{"formula": "(0001) face of ruthenium with 25% of its hcp hollows filled by oxygen in a 2×2 superstructure", "case": "surface Ru atom (bonded to O and 9 Ru, and to I of the adsorbate; 1.1 Å below the adsorbate-free surface's top heavy atom; one of 3 alike) beside intact adsorbed HfI4, coverage 0.99 per nm²", "xc": "r2SCAN ΔSCF on r2SCAN+rVV10 geometries", "remark": "its lab check passed, but had no case like this; partly dissociated, with a bond stretched by over 18%; a bond of the surface opens", "EB(Ru 3d5/2) (EF = 0, calibrated to one experimental line) [eV]": 280.10, "Ru 3d5/2 core-level shift with respect to the substrate line [eV]": 0.11, "initial-state contribution to the Ru 3d5/2 core-level shift relative to the substrate peak [eV]": 0.18, "final-state term of ΔEB(Ru 3d5/2) relative to the substrate peak [eV]": -0.07}